## Pt5Bi8I3 in C2/m
r2SCAN+rVV10 results
formation energy: -0.3 eV/atom

## ordered Ge<sub>0.75</sub>Si<sub>0.25</sub>O<sub>2</sub> in P3<sub>2</sub>21
GW (G0W0 from r2SCAN) results
calculated band gap: 7.3 eV

## Cu<sub>2</sub>La<sub>2</sub>O<sub>5</sub> in C2/c
r2SCAN meta-GGA results
bulk over shear modulus: 2.32
longitudinal sound speed: 5.69 km/s
transverse sound speed: 2.98 km/s
mean sound speed: 3.33 km/s
Debye temperature: 423 K
minimum lattice thermal conductivity: 1.2 W/(m K)

## AcMgH5 in Cmcm
r2SCAN meta-GGA results
electron mass (along c): 0.35 m_e
electron mass (along a): 0.39 m_e
electron mass (along b): 0.46 m_e

## V<sub>2</sub>PaNa<sub>3</sub>Te<sub>6</sub> in C2/m
HSE06 hybrid DFT results
calculated least direct gap: 1.82 eV

## Sc<sub>4</sub>CO<sub>2</sub>N in I4/mmm
r2SCAN meta-GGA results
states at the Fermi level: 0.18 per eV per atom

## VTl<sub>3</sub>K<sub>3</sub>Br<sub>8</sub> in R-3m
r2SCAN+U+rVV10 results
energy above hull: 45 meV/atom
density: 4.32 g/cm³
formation energy with spin-orbit coupling: -1.337 eV/atom

## Sn<sub>2</sub>RhZr<sub>6</sub> in P-62m
r2SCAN meta-GGA results
elastic constant (C11): 187 GPa
elastic constant (C12): 76.1 GPa
elastic constant (C13): 94.0 GPa
elastic constant (C33): 154 GPa
elastic constant (C44): 70.7 GPa

## AlNi<sub>3</sub>La<sub>2</sub>Si<sub>4</sub> in P-4m2
r2SCAN meta-GGA results
formation energy: -0.8 eV/atom

## ZrMn2Ga4 in I4/mmm
r2SCAN meta-GGA results
shear modulus: 66.6 GPa
Young's modulus: 163 GPa
Poisson ratio: 0.22
density: 7.34 g/cm³
hydrostatic bulk modulus: 96.8 GPa
universal anisotropy index: 0.39

## AlGaPt in F-43m
r2SCAN meta-GGA results
volume: 17 Å³/atom

## SnP<sub>2</sub> in Cmmm
r2SCAN meta-GGA results
interband ε2 (3 eV): 10
interband ε2 (5 eV): 11

## Rh<sub>2</sub>HfCa in P4/mmm
r2SCAN meta-GGA results
shear modulus: 48.4 GPa
Young's modulus: 127 GPa
Poisson ratio: 0.31
density: 9.50 g/cm³
hydrostatic bulk modulus: 112 GPa
universal anisotropy index: 0.23

## AlCuLa<sub>2</sub>Se<sub>5</sub> in Cmc2<sub>1</sub>
r2SCAN meta-GGA results
electrons per atom (filled shells, La 5d): 1.8
electrons per atom (filled shells, La 4f): 0.2
band centre from the valence band top (filled shells, La 4f): -1.75 eV
electrons per atom (filled shells, Cu 3d): 9.7
band centre from the valence band top (filled shells, Cu 3d): -2.09 eV
electrons per atom (filled shells, Al 3p): 1.7

## ReTiSi in P-62m
r2SCAN meta-GGA results
field gradient Vzz (Ti): 3.16 ×10²¹ V/m²
field gradient's asymmetry (Ti): 0.66
quadrupole coupling size (Ti): 18.8 MHz
highest NQR line (Ti): 3.85 MHz
field gradient Vzz (Re): 13.0 ×10²¹ V/m²
field gradient's asymmetry (Re): 0.23

## Bi<sub>6</sub>PtPd<sub>2</sub> in P-31m
r2SCAN+rVV10 results
elastic constant (C11): 118 GPa
elastic constant (C12): 71.3 GPa
elastic constant (C13): 73.1 GPa
elastic constant (C33): 85.9 GPa
elastic constant (C44): 43.5 GPa
elastic constant (C15): 9.0 GPa

## Ga<sub>3</sub>AuLa in Cmcm
r2SCAN meta-GGA results
plasma frequency: 5.19 eV
rms Fermi velocity: 7.75 ×10⁵ m/s
resistivity times mean free path: 14.9 ×10⁻¹⁶ Ω m²
lowest plasma frequency: 4.62 eV
highest plasma frequency: 5.49 eV
resistivity times mean free path along best axis: 13.7 ×10⁻¹⁶ Ω m²

## SnHgCu<sub>2</sub>TeS<sub>3</sub> in Cm
r2SCAN meta-GGA results
states at the Fermi level per eV per atom of its element (Cu 3d): 0.008
states at the Fermi level per eV per atom of its element (Hg 5d): 0.00
states at the Fermi level per eV per atom of its element (Sn 5s): 0.00
states at the Fermi level per eV per atom of its element (Sn 5p): 0.00
states at the Fermi level per eV per atom of its element (Te 5s): 0.00
states at the Fermi level per eV per atom of its element (Te 5p): 0.010

## Ti<sub>8</sub>C<sub>4</sub>ON<sub>3</sub> in R-3m
r2SCAN meta-GGA results
unscreened plasma energy of free electrons: 5.30 eV
least unscreened plasma energy over polarisations: 4.65 eV
lowest plasmon: 12.21 eV
sunlight absorbed by an opaque piece: 45 %
daylight through a 10 nm film: 52 %
width of hyperbolic range: 0.00 eV

## TiFr<sub>2</sub>S<sub>3</sub> in Cmcm
r2SCAN+rVV10 results
nearest neighbours (Ti–S): 2.23 Å
nearest neighbours (Fr–S): 3.54 Å

## RuZr<sub>2</sub>Y in Immm
r2SCAN meta-GGA results
colour CIELAB (L*): 79
colour CIELAB (a*): -1
colour CIELAB (b*): 2
colour CIELAB (C*): 2

## Ra2BiCmO6 in C2/m
r2SCAN meta-GGA results
mean Bader basin volume (Ra): 27.0 Å³
mean Bader basin volume (Bi): 12.5 Å³
mean Bader basin volume (Cm): 16.2 Å³
mean Bader basin volume (O): 14.7 Å³

## Al<sub>2</sub>PdCo in P4/mmm
r2SCAN meta-GGA results
formation energy: -0.7 eV/atom

## VMnI<sub>4</sub> in P2/m
r2SCAN+U+rVV10 results
electron mass within layers: 1.2 m_e
electron density of states mass: 5.0 m_e
effective density of conduction states at 300 K: 2.8e+20 per cm³
distance to the next conduction band of its spin: 0.05 eV
hole mass: 4.0 m_e
hole mass within layers: 2.9 m_e